Simulation summary

a (001) superlattice of rutile TiO2 and SnO2 (7 and 1 cation planes in turn, stress-free) was studied in GGA-PBEsol (remark: not checked against measurements), where its energy with respect to 0.875 rutile TiO2 + 0.125 rutile SnO2 equals 36.1 meV per formula unit.